Calculations on HfLi2TeO6 (space group R3) with r2SCAN yield a DOS effective mass m_d* of the conduction band of 1.7 mₑ, an effective density of states in the conduction band at 300 K of 5.5e+19 cm⁻³, a ΔE to next CB of 2.64 eV, an effective mass of a hole (m*_h) of 3.5 mₑ, a m_dh* of 12 mₑ and a N_v at 300 K of 1e+21 cm⁻³.

With r2SCAN+rVV10, we obtain for Sn4GeS6 (space group Cc) a DOS effective mass m_d* of the conduction band of 1.4 mₑ, an effective density of states in the conduction band at 300 K of 4.1e+19 cm⁻³, a ΔE to next CB of 0.00 eV, an effective mass of a hole (m*_h) of 1.8 mₑ, a m_dh* of 4.2 mₑ and a N_v at 300 K of 2.1e+20 cm⁻³.

Calculations on MoCa3N4 (space group Pmn21) with r2SCAN yield a DOS effective mass m_d* of the conduction band of 2.3 mₑ, an effective density of states in the conduction band at 300 K of 9e+19 cm⁻³, a ΔE to next CB of 0.09 eV, an effective mass of a hole (m*_h) of 3.9 mₑ, a m_dh* of 4.4 mₑ and a N_v at 300 K of 2.3e+20 cm⁻³.

With r2SCAN+U+rVV10, we obtain for MoTlBr6 (space group P-1) a DOS effective mass m_d* of the conduction band of 0.89 mₑ, an effective density of states in the conduction band at 300 K of 2.1e+19 cm⁻³, a splitting between the lowest CB and the next like-spin CB of 0.15 eV, an effective mass of a hole (m*_h) of 4.7 mₑ, a m_dh* of 5.4 mₑ and a N_v at 300 K of 3.2e+20 cm⁻³.